Simulation summary

rev-vdW-DF2 predicts that O in-diffusion at Ni/Si-terminated NiSi(010) (axis convention b < a < c, θ(O) = 1.7 nm⁻², hop from the preferred site 0–2.15 Å deep to the preferred site 2.15–4.3 Å deep) (remark: not checked against measurements; rough, as the saddle is mainly a motion of other atoms; the saddle leads to a state with a displaced host atom) has a ZPE correction to the activation energy of -0.02 eV and a pre-exponential factor at 300 °C of 7e+12 s⁻¹.